dilithium hexafluorozirconate in #162 | rev-vdW-DF2 | density: 3.61 g/cm³ | energy above competing phases: -20 meV/atom
Re1 Ti3 in #225 | DFT (r2SCAN) | energy of formation: -0.23 eV per atom
O1 Sc4 in #64 | DFT (PBEsol) | theoretical band gap: 0.00 eV
P1 Rb1 Sn1 in #186 | r²SCAN+rVV10 | shear modulus: 21 GPa | Young's modulus: 51 GPa
Sr-hardystonite (distrontium zinc disilicate) | DFT (r2SCAN) | volume: 13.8 Å³ per atom
Sc5GeSe5 in C2/m | DFT (r2SCAN) | energy of formation: -1.79 eV per atom
Ce1 Rh2 Si1 in #63, (170) surface plane | DFT (r2SCAN) | surface energy: 1.52 J/m²
Cu6 Mn1 Se8 Ta1 in #216 | DFT (r2SCAN) | shear modulus: 22 GPa | Young's modulus: 55 GPa